DFT results

AgPd(SO4)2 in P-1
functional: HSE06
sizes of the largest moments within atomic spheres (Pd): 0.63 μB

Sr6N3Br2F in P-3m1
functional: HSE06
computed band gap: 2.69 eV